DFT results

formula & symmetry & case & theory & calculated smallest direct gap [eV] \\
\hline
Bi2Sb2S3Se3 & Pmc21 & sheet, 2 layers & HISS & 1.930 \\